Computed values

* Cl impurity at the hcp Ru (101̄1)[12̄10] symmetric tilt GB, occupying Ru lattice sites, 2.53 solutes per nm²: PBEsol + Landauer transport (remark: the same calculation in r2SCAN missed its lab check on pure metals' clean boundaries; may not be converged) specific resistance added to the clean boundary's 0.279 fΩ m², specific resistance 0.562 fΩ m², mean electron reflection probability 47.6 %, Landauer conductance per area 0.8466 ×10¹⁵ S/m²
* C at the grain boundary of a Σ7 (321)[1̄11] symmetric tilt bicrystal of bcc Mo, interstitial site, solute coverage 2.69 atoms/nm²: r2SCAN + Landauer transport (remark: this method missed its lab check on pure metals' clean boundaries; the solute changed the boundary's structure; may not be converged) specific resistance added to the clean boundary's 0.060 fΩ m², specific resistance 0.827 fΩ m², mean electron reflection probability 49.6 %, Landauer conductance per area 0.6000 ×10¹⁵ S/m²
* Σ3 (112)[11̄0] symmetric tilt grain boundary of CsCl-structured NiAl with substitutional Mn on Al sites, solute coverage 1.24 atoms/nm²: PBEsol + Landauer transport (remark: the same calculation in r2SCAN missed its lab check on pure metals' clean boundaries; what a magnetic solute adds depends strongly on the functional; may not be converged) specific resistance added to the clean boundary's 0.073 fΩ m², specific resistance 0.354 fΩ m², mean electron reflection probability 27.1 %, Landauer conductance per area 0.7660 ×10¹⁵ S/m²
* interstitial F solute at the asymmetric 52.2° Σ75 (3 4̄ 0)/(2 1̄1 10) boundary in fcc Cu, site 1 of 62, sorted from most to least stable with an ML potential, 1.04 solute atoms nm⁻²: r2SCAN + Landauer transport (remark: this method missed its lab check on pure metals' clean boundaries) specific resistance added to the clean boundary's 0.068 fΩ m², specific resistance 0.264 fΩ m², mean electron reflection probability 23.5 %, Landauer conductance per area 0.8931 ×10¹⁵ S/m²
* Ta in the Σ = 5 (210) symmetric tilt boundary of fcc Rh, tilt axis [001], occupying Rh lattice sites, 3.1 solutes per nm²: PBEsol + Landauer transport (remark: the same calculation in r2SCAN missed its lab check on pure metals' clean boundaries; may not be converged) specific resistance added to the clean boundary's 0.166 fΩ m², specific resistance 0.483 fΩ m², mean electron reflection probability 53.1 %, Landauer conductance per area 1.099 ×10¹⁵ S/m²
* Ta substituting for Ru at the Σ3 (112)[1-10] symmetric tilt grain boundary in CsCl-type RuAl, 2.29 solute atoms per nm²: r2SCAN + Landauer transport (remark: this method missed its lab check on pure metals' clean boundaries; the solute changed the boundary's structure; may not be converged) specific resistance added to the clean boundary's 0.422 fΩ m², specific resistance 1.08 fΩ m², mean electron reflection probability 59.6 %, Landauer conductance per area 0.5530 ×10¹⁵ S/m²
* Cl at the Σ9 (221)[1-10] symmetric tilt grain boundary in fcc Ir, substituting for Ir, 4.51 solute atoms per nm²: PBEsol + SOC + Landauer transport (remark: the same calculation in r2SCAN missed its lab check on pure metals' clean boundaries; the solute changed the boundary's structure; may not be converged) specific resistance added to the clean boundary's 0.086 fΩ m², specific resistance 0.757 fΩ m², mean electron reflection probability 58.7 %, Landauer conductance per area 0.7746 ×10¹⁵ S/m²